| formula | space group | case | theory | remark | result |
|---|---|---|---|---|---|
| CaSb$_2$Te$_4$ | R$\bar{3}$m, No. 166 | - | DFT-HSE06 | - | computed E$_g$^dir 0.88 eV |
| BaAg$_5$ | P6/mmm, No. 191 | - | DFT-PBEsol | - | density ρ 8.64 g/cm^3; energy above the convex hull of competing phases -21 meV atom⁻¹; Fermi-level density of states 0.56 per eV per atom |
| ScTi$_2$PtN | Cmcm, No. 63 | - | DFT-r2SCAN | - | volume per atom 14.6 A^3/atom |
| rhombohedral BiAlO3 | R3c | Al on Bi's site | the study of a defect (r2SCAN, against HSE06's band edges) | - | E$_f$(defect) at E$_F$ = (E$_V$ + E$_C$)/2 for the most favorable chemical potentials 2.86 eV |
| ordered Mg$_{0.25}$Hg$_{0.75}$Se | P$\bar{4}$3m, No. 215 | - | DFT-HSE06 | - | computed bandgap energy 0.77 eV |
| LaSbS$_3$ | P2$_1$/c, No. 14 | - | DD-r2SCANH with spin-orbit coupling | - | DD-r2SCANH minimum direct gap minus fundamental gap 0.06 eV |
| TmAgTe2 | P-3m1 | - | r2SCAN+rVV10 | - | modulus of rigidity (G) 22 GPa; elastic modulus (E) 59 GPa |
| LiNb$_2$O$_5$ | Cmcm, No. 63 | - | DFT-r2SCAN | - | particle elongation (Gibbs–Wulff construction) 1.07; flatness of the minimum-surface-energy crystal shape 1.04; percentage of total facet area from the dominant form in the equilibrium morphology 23 %; weighted surface energy γ̄ (Wulff shape) 0.904 J/m2; 5 nm particle formation energy -2.662 eV per atom; ECS sphericity 0.95 |
| La$_{11}$InGa$_{20}$O$_{48}$ | F222, No. 22 | - | DFT-HSE06 | - | computed bandgap energy 4.62 eV |
| CuIn$_5$Te$_8$ | C2, No. 5 | - | r2SCAN+rVV10 | - | density ρ 5.76 g/cm^3; energy above the convex hull of competing phases -8 meV atom⁻¹; cohesive energy 3.05 eV per atom |
| Cu2ZrSe3 | C2/m | - | DFT-r2SCAN | - | optical dielectric constant calculated with r2SCAN 10.44 |
| Hf$_6$Pt$_7$Al$_{16}$ | Fm$\bar{3}$m, No. 225 | - | DFT-r2SCAN | - | formation energy -0.95 eV per atom |
| BiO$_2$ | C2/c, No. 15 | - | DFT-r2SCAN | - | incompressibility 79 GPa |
| Be2GeSiAs4 | I-4 | B on Be's site | a hydrogen-like model (on r2SCAN's band mass) | a hydrogen-like estimate | HSE06 donor ionization energy 0.03 eV; deepest defect energy level above the VBM or below the CBM, whichever is closer (DFT-HSE06) 0.03 eV |
| BiTiO3Br | C2/m | (001) surface | r2SCAN+rVV10 | - | ionisation energy 7.07 eV |
| Li2MnF4 | C2/c | - | r2SCAN+U | - | volume per atom 10.9 A^3/atom |